Computed values

an SnS-type monolayer of SiS, in a form with no polar shift, on the polar form's lattice
functional: r²SCAN+rVV10
remark: not checked against measurements; the gap closes away from the polar form, so it's sensitive to the k-mesh; the gap closes, so it's sensitive to the k-mesh
energy relative to the polar form: 1507.11 meV per 4-atom cell

an SnS-type monolayer of SnTe, at +2% strain along the zigzag axis with the other axis held, in a form with no polar shift, on the polar form's lattice
functional: r²SCAN+rVV10
remark: not checked against measurements
energy relative to the polar form: 20.64 meV per 4-atom cell